Calculated properties

* GaInNSb (space group Cm, No. 8): PBEsol enthalpy of formation 0.35 eV atom⁻¹
* KLaHf2O6 (space group Amm2): SevenNet-l3i5 (machine-learned potential) enthalpy of formation -3.30 eV atom⁻¹
* C2MoN3Ti4 (space group R3m, No. 160): PET-MAD-S 1.6 (machine-learned potential) enthalpy of formation -1.36 eV atom⁻¹
* ScNbSi2 (space group Pmc21): PET-OMAD-S (machine-learned potential) enthalpy of formation -0.81 eV atom⁻¹
* C6NbTa3Ti2 (space group C2, No. 5): r2SCAN (remark: doubtful: it includes the strain energy of another functional's geometry) enthalpy of formation -0.88 eV atom⁻¹
* D023 Al3Ti (space group I4/mmm, No. 139): PBE (remark: doubtful: it includes the strain energy of another functional's geometry) enthalpy of formation -0.42 eV atom⁻¹ [measured: Al3Ti (DO22, I4/mmm): formation enthalpy = -146.4 kJ/mol (298 K)]
* YLuAl2O6 (space group P21/c): SevenNet-l3i5 (machine-learned potential) enthalpy of formation -3.13 eV atom⁻¹
* Al2LaO6Y (space group R32, No. 155): r2SCAN (remark: doubtful: it includes the strain energy of another functional's geometry) enthalpy of formation -3.58 eV atom⁻¹
* GeIrNi (space group Amm2, No. 38): PBEsol enthalpy of formation -0.16 eV atom⁻¹
* W2TiVO8 (space group Cmm2): PBEsol enthalpy of formation -2.39 eV atom⁻¹
* GaS2Tl (space group I4/mcm, No. 140): PBEsol enthalpy of formation -0.60 eV atom⁻¹
* C2HfSi (space group P3m1, No. 156): PBEsol enthalpy of formation -0.07 eV atom⁻¹